{"compound": "NbZr3Ti2N6", "space_group": "P-3m1", "method": "PET-OMat-S (machine-learned potential)", "E_form [eV atom⁻¹]": -1.6}